We ran DFT-LDA on MoNi₃ [#194] (remark: doubtful: it includes the strain energy of another functional's geometry) and found that its E_form is -0.1 eV per atom.
We ran HSE06 hybrid DFT on Sc4Hf2TlIn [P4/mmm] (3 + 3 superlattice) and found that its E_form is -0.2 eV per atom.
We ran r2SCAN meta-GGA on IrRu₃ [#194] and found that its E_form is -0.1 eV per atom.
We ran DFT (PBEsol) on ordered ReAl₀.₅Ga₀.₅Si [#11] (periodic 2/2 multilayer) and found that its E_form is -0.4 eV per atom.
We ran r2SCAN meta-GGA on Co4Ag2AlSn [P4/mmm] (1 + 1 superlattice) (remark: doubtful: it relaxed to a cell whose proportions differ from the given one's by over 8%) and found that its E_form is 0.2 eV per atom.
When ReSTe [#216] is calculated with r2SCAN meta-GGA, the E_form is -0.4 eV per atom.
We ran PET-OMat-S (machine-learned potential) on Ag₂LaY [#225] and found that its E_form is -0.3 eV per atom.
We ran r2SCAN meta-GGA on CsPPb [#160] and found that its E_form is -0.4 eV per atom.
We ran PET-OMat-S (machine-learned potential) on AlHfNZr₂ [#63] and found that its E_form is -1.0 eV per atom.
When zeta′-Au₅Sn is calculated with DFT (PBEsol), the E_form is -0.1 eV per atom. In the lab, it shows a formation enthalpy of -34.8 kJ/mol (ζ′, hcp).
When Ti3Ag [Pm-3n] is calculated with rSCAN (remark: doubtful: it includes the strain energy of another functional's geometry), the E_form is 0.0 eV per atom.
When Nb2NiPtGe2 [Pmc21] (1 + 1 superlattice) is calculated with optB88-vdW (remark: doubtful: it includes the strain energy of another functional's geometry), the E_form is -0.4 eV per atom.
We ran PET-OMat-S (machine-learned potential) on BaMgPH [P3m1] and found that its E_form is -0.8 eV per atom.
When BiInTe₂ [#166] is calculated with BLYP, the E_form is -0.3 eV per atom.
We ran DFT (PBEsol) on CoNiPt₂ [#47] (periodic 1/1 multilayer) and found that its E_form is -0.1 eV per atom.
We ran DFT (PBEsol) on LuIrAl2 [Cmcm] and found that its E_form is -0.8 eV per atom.